compound & symmetry & system & functional & result \\
\hline
orthorhombic Rb$_6$Si$_{10}$O$_{23}$ & Amm2 & neutral O vacancy (V$_{\mathrm{O}}$), O-rich chemical potential, lattice site 4c, frac. coords. [0.25, 0, 0.52] & r2SCAN & ΔE$_f$ without atomic relaxation 5.58 eV; net magnetic moment change Δμ 0.0 μB \\
orthorhombic CuCrHfS$_4$ & Imma & (110) surface, outermost layer a half layer of Cu, subsurface S, from the bulk band edges & r2SCAN & EA 4.95 eV \\
tetragonal Li$_4$UO$_5$ & I4/m & (110) surface, outermost layer Li, subsurface O, from the bulk band edges & r2SCAN & EA 3.41 eV \\
Cu2HgIn2S5 & Cm & F on S's site, site 2a at 0.29 0 0.53 & r2SCAN with HSE06 band edges & ε(0/+) − E$_v$ 0.74 eV; E$_c$ − ε(0/+) 0.01 eV \\